r²SCAN run on amorphous InGaZnO₄, 13 O atoms (those within 4 Å of the defect) at interstitial H (charge -1; as H on metal; nearest metals Zn at 1.7 Å, Ga at 1.9 Å, In at 3.0 Å, In at 3.3 Å and Zn at 3.4 Å) (remark: not checked against measurements; a learned potential made the glass; usually not the lowest form at this charge; without the cell's charged background, about 0.2 eV higher per unit of positive charge) finished: average initial-state O 1s BE shift vs. the same atoms in the defect-free cell = -0.21 eV